{"compound": "(100)-oriented orthorhombic AlHf₂Si₂ surface", "space_group": "Immm", "system": "9.6 Å film", "method": "HISS", "remark": "doubtful: it includes the strain energy of another functional's geometry", "surface energy [J/m2]": 1.90}
{"compound": "TiPdP", "space_group": "Pnma", "system": "(001) surface, 14.6 Å film", "method": "HSE06 hybrid DFT", "remark": "doubtful: it includes the strain energy of another functional's geometry", "surface energy [J/m2]": 1.79}
{"compound": "(0001)-oriented rhombohedral Pt₃RhSb₈ surface", "space_group": "R-3", "system": "3.7 Å film", "method": "SOGGA", "surface energy [J/m2]": 0.78}
{"compound": "(100)-oriented orthorhombic O₃Sr surface", "space_group": "Aea2", "system": "17.6 Å film", "method": "DFT (PBEsol)", "surface energy [J/m2]": 0.50}